Simulation summary

HSE06 gives the Bi₂ClInS₄ (010) surface [C2/m, monoclinic] (5.8 Å thin film) an ionization potential of 6.11 eV.
HSEsol predicts that the point defect Se_O (site 1 of 3) in a sheet of AsO₂ (1-in-16 replacement) (remark: doubtful) has an ionization potential of 8.38 eV.